First-principles data

r²SCAN+rVV10 predicts that single Pb atom on unsupported 1H-phase MoSe₂ monolayer with one substitutional O at an upper-face Se site (at the transition state for passing through) has an atom height above the monolayer mid-plane of -1.67 Å, a net Bader charge of Pb of 0.66 e, a Hirshfeld moment on Pb of 0.17 μ_B, a N↑ − N↓ of 0.0 μ_B, a shortest Pb-Se distance of 2.52 Å and a shortest Pb-Mo distance of 2.72 Å.
HSE gives a vacancy of Ca next to interstitial F in CaF2 in Fm-3m (in its lowest form at each charge) (remark: not checked against measurements) an algebraically smallest eigenvalue of P_ij, the elastic dipole tensor, in the -1 charge state with E_F at the valence-band edge (positive if the crystal expands) of 6.6 eV, an intermediate principal value of the force dipole tensor (elastic dipole, positive for dilation of the crystal) in the -1 charge state, E_F at the valence band top of 9.6 eV and a largest elastic dipole eigenvalue at charge -1, Fermi energy at the valence-band maximum (positive if the lattice expands) of 9.6 eV.
r²SCAN gives an O atom (neighbours Zn at 1.88 Å (which has 4 O), Zn at 1.88 Å (4 O), In at 2.03 Å (5 O); 2.48 Å from the defect) at interstitial H (charge -1; as H on metal; nearest metals In at 1.8 Å, In at 2.0 Å, Zn at 2.4 Å, Zn at 2.7 Å and In at 3.2 Å) in amorphous In-Ga-Zn oxide (In:Ga:Zn = 2:1:2) (remark: not checked against measurements; a learned potential made the glass; usually not the lowest form at this charge; without the cell's charged background, about 0.2 eV higher per unit of positive charge; with the core hole its sign may differ) an initial-state O 1s binding energy relative to the average for oxygen in the defect-free film of -0.82 eV and an initial-state O 1s core-level binding energy shift relative to the same atom in the defect-free structure of -0.82 eV.
rev-vdW-DF2 gives the band of the bend of OH bonded to Si (mixed with the Si-O stretch of OH bonded to Si; the lower in wavenumber of 2 such; one mode per cell) at the reacting site after the step O-H* + HfCl4 → O-HfCl3* + HCl on β-Si₃N₄(0001) with OH and NH coverages of 6.0 and 6.0 nm⁻² (1.5 nm² cell) (remark: such values missed their lab check in r2SCAN+rVV10; the product may have lower forms) a vibrational frequency in the harmonic approximation of 819 cm⁻¹.
r²SCAN predicts that a H–vacancy defect pair (Hᵢ–V_O) in wurtzite BeO (charge +1) (remark: such values missed their lab check, which had only other elements; the H fills the vacancy; functionals differ on Be's initial-state shifts) has a Be 1s binding-energy shift from the defect-free crystal in the initial-state approximation (average of 3 atoms 1.8 Å from the defect center) of 1.05 eV and an initial-state Be 1s core-level binding energy shift relative to the pristine crystal for an atom 1.9 Å from the defect center of 1.07 eV.
HSE gives a N–N defect pair (NO–NO) in theta-Al₂O₃ (charge -1, spin 1/2, on the O site with 3 Al at a mean 1.79 Å and the O site with 3 Al at a mean 1.79 Å, about C2h symmetry, nucleus: N with 3 Al at 1.78 to 1.85 Å, part of the defect and with the most spin, mean of 2 alike) (remark: this charge is never the stable one) a ¹⁴N isotropic hyperfine coupling constant of 40.4 MHz, an axial part b of the ¹⁴N hyperfine interaction (A∥ = a_iso + 2b) of 23.5 MHz, a ¹⁴N nuclear quadrupole coupling constant of 2.49 MHz, an EFG asymmetry (V_xx − V_yy)/V_zz of 0.29, a Voronoi spin population of the atom of 0.468 electrons and a s contribution to the site's PAW-sphere spin magnetisation of 0.020 electrons.
HSE06 on r²SCAN+rVV10 geometries gives an α-In2Se3-type monolayer of In2SeTe2 (Se-In-Te-In-Te from the bottom) (relaxed from a polar start, fourfold metal below and sixfold above) (remark: not checked against measurements; another form is lower than the polar one) a calculated electronic band gap of 0.36 eV.
rev-vdW-DF2 predicts that the conversion of adsorbed CCHCHCHCCHCHC and adsorbed oxygen into adsorbed CCHCHCCCHCHC and adsorbed OH on Pt(111) (remark: this method missed its lab check) has an activation barrier with respect to the separately adsorbed reactants of 1.05 eV.
r²SCAN gives C on N's site next to Mg on B's site in BN in F-43m (in its lowest form at each charge) (remark: not checked against measurements) a relaxation volume of the defect with charge 0 of 11.1 Å^3, a biaxial strain coefficient of the formation energy, (001) plane, tensile strain positive, charge state q = 0 of -425 meV/%, a dE_f/dε for uniaxial stress ∥ [110] (ε > 0 in tension, q = 0, min. over orientations) of -247 meV/% and a maximum ∂E_form/∂ε over orientations, uniaxial tension along [110] with lateral relaxation, charge state 0 of -181 meV/%.
RPBE//r²SCAN+rVV10 predicts that the etch step *NH2 + *NH → *N + NH3(g) (NH3 forming from NH2 and a neighbouring NH; once the site has reacted with 3 HCl) on bare β-Mo2N(001) (1.44 nm² cell) (remark: not checked against measurements; its electronic state is in doubt; r2SCAN+rVV10's magnetism here may be an artefact; the initial surface may have a lower form; the surface is metastable, as it has a lower form) has an energy of reaction with the products at infinite separation of 1.02 eV and a reaction energy with the products still adsorbed of 0.06 eV.
PBEsol on r²SCAN geometries gives Mo dissolved in Ni₃Si in #221 (rich limits set by the pure elements or spontaneous vacancies, ignoring other compounds) (remark: the same calculation in r2SCAN missed its lab check; this route is in doubt) an equilibrium E_a for Ni-vacancy-assisted diffusion from the ground-state site, Ni-rich of 4.26 eV and an equilibrium E_a for Ni-vacancy-assisted diffusion from the ground-state site, Si-rich of 1.79 eV.
r²SCAN predicts that antipolar orthorhombic (Pbca) Hf₀.₅Zr₀.₅O₂ doped with 6.25 cat.% Lu, charge-compensated by oxygen vacancies on 1.56% of the O sites (clamped to the polar phase's (111) plane at 0% biaxial strain, in its own lowest orientation, one quasi-random Hf15Zr15Lu2O63 cell) (remark: not checked against measurements) has a shortest edge length of the pseudo-cubic unit cell of 5.042 Å, an intermediate pseudocubic lattice parameter of 5.108 Å and a largest pseudocubic lattice parameter of 5.257 Å.
r²SCAN ΔSCF on r²SCAN+rVV10 geometries gives a Cl atom (bonded to 2 Hf of the surface) of reacted SiCl4 (split into Cl3Si (on O) and Cl (on Hf)) on amorphous HfO₂ with a surface fluorine density of 6.7 nm⁻² (coverage 0.84 per nm²) (remark: its lab check passed, but had no case like this; one small patch, and a learned potential made the glass; the surface is metastable, as it has a lower form; other products may be lower) a BE(Cl 2p3/2) relative to E_vac of the surface prior to adsorption (single-line experimental calibration) of 203.90 eV.
optB88-vdW//rev-vdW-DF2 predicts that the elementary step CNH₂* → CNH* + H* at the Al/Ru-terminated (110) surface of RuAl (remark: the same calculation in rev-vdW-DF2 missed its lab check) has a transition-state energy relative to the adsorbed reactant of 1.37 eV.
r²SCAN on PBEsol geometries gives randomly placed Mo atoms on Zr sites in ZrN in Fm-3m (2.9 per 100 lattice sites, or 6% of the Zr sites) an estimated relative weight of Zr states in the Fermi-level PDOS of 72 %, an estimated relative weight of N states in the Fermi-level PDOS of 17 % and an estimated relative weight of Mo states in the Fermi-level PDOS of 11 %.
LAK on r²SCAN geometries gives an O atom (bonded to 3 In and 1 Ga; to 2 In and 1 Ga without the defect; 3.55 Å from the defect) at interstitial H (charge -1; as a hydroxyl; nearest metals Ga at 2.3 Å, In at 2.8 Å, In at 2.8 Å, In at 2.9 Å and Ga at 2.9 Å) in amorphous mixed oxide of indium, gallium and zinc in the atomic proportions 2:3:1 (remark: such values missed their lab check; a learned potential made the glass; metals trap two of the electrons, and in HSE06 such forms are almost never as stable as charge +1; includes a lasting rearrangement of the glass) a ¹⁷O quadrupole coupling C_Q (eQV_zz/h) of 1.79 MHz.
r²SCAN with semicore states predicts that a Zn atom (bonded to 3 O at 1.86 to 1.93 Å) in Ga-Zn-O in the amorphous phase (Ga:Zn at. ratio 1:2) (defect-free, quenched sample 5) (remark: such values missed their lab check; a learned potential made the glass) has a ⁶⁷Zn quadrupole coupling constant (C_Q) of 58.4 MHz.
r²SCAN gives a free-standing (01-12) slab, 1.48 nm thick, of Pt₂Al₃ in #164 (21 atomic layers, 300 K, current along [01-1-1]) (remark: not checked against measurements) a Sharvin conductance per unit width with E_F shifted by -0.2 eV of 6.00 G₀/nm, a Sharvin conductance per unit width with E_F shifted by -0.1 eV of 5.81 G₀/nm, a Sharvin conductance per unit width with E_F shifted by +0.1 eV of 4.63 G₀/nm and a Sharvin conductance per unit width with E_F shifted by +0.2 eV of 4.42 G₀/nm.
HSE06-D3(BJ)//r²SCAN+rVV10 gives the ligand transfer F* + Zn(C2H5)2 → C2H5* + ZnF(C2H5), which hands C2H5 to a top Zr atom (originally bonded to 5 F and 3 O) on fluorinated (-111) surface of monoclinic ZrO₂ with 18.0 F atoms per nm² (1.33 nm² cell) (remark: not checked against measurements; the starting site has a lower form; the surface is metastable, as it has a lower form) an E_ads before reaction (negative = bound) of -0.65 eV, a reaction energy from the separated reactants to the separated products of 0.89 eV, a reaction energy to the adsorbed products, referenced to the separated reactants, excluding desorption of -0.14 eV and a reaction energy of the product desorption step of 1.03 eV.
DD-r²SCAN predicts that a C–Sn defect pair (Cᵢ–Sn_C) in cubic diamond (C) (in its lowest form at each charge) (remark: depends on the cell's size) has an algebraically smallest eigenvalue of P_ij, the elastic dipole tensor, in the -1 charge state with E_F at the valence-band edge (positive if the crystal expands) of 54.5 eV, an intermediate principal value of the force dipole tensor (elastic dipole, positive for dilation of the crystal) in the -1 charge state, E_F at the valence band top of 67.0 eV and a largest elastic dipole eigenvalue at charge -1, Fermi energy at the valence-band maximum (positive if the lattice expands) of 118.0 eV.
PBEsol ΔSCF on r²SCAN+rVV10 geometries gives an O atom (in C5H2F6O2; bonded to C, and to Ge of the surface; accepting an H bond from O) of reacted hexafluoroacetylacetone (enol) (turned into C5H3F6O3 (with OH from the slab, on Ge)) on germanium (100) surface (2×1) whose dimers each carry one hydrogen atom and one OH group, with all the groups on the same side of the row (coverage 0.78 per nm²) (remark: its lab check passed, but had no case like this; other products may be lower) a BE(O 1s) relative to E_vac of the surface prior to adsorption (single-line experimental calibration) of 536.36 eV.
r²SCAN on HSE06 geometries gives a Bi-for-Hf substitution (BiHf) in hafnon (HfSiO₄) (charge 0, spin 1/2, about D2d symmetry) a total spin population on the Bi atoms of 0.25 electrons, a total spin population on the Hf atoms of -0.01 electrons, a total spin population on the O atoms of 0.73 electrons and a total spin population on the Si atoms of 0.02 electrons.
HSE06 on r²SCAN geometries predicts that an O atom (bonded to 2 In and 2 Zn; 2.98 Å from the defect) at interstitial H (charge +1; as a hydroxyl; nearest metals Zn at 2.4 Å, Zn at 2.4 Å, Zn at 2.5 Å, Zn at 2.6 Å and Zn at 2.7 Å) in In-Zn-O in the amorphous phase (In:Zn at. ratio 1:5) (remark: such values missed their lab check; a learned potential made the glass; includes a lasting rearrangement of the glass) has a ¹⁷O quadrupole coupling C_Q (eQV_zz/h) of -2.36 MHz.
DD-r²SCAN predicts that a Ti–F defect pair (TiMg–FO) in MgO (in its lowest form at each charge) (remark: the pair may not be bound; not checked against measurements) has a relaxation volume in charge state +2 with the Fermi level at the valence band maximum of 5.9 Å^3 and a ΔV_rel (q = +2, E_F = E_C) of 26.7 Å^3.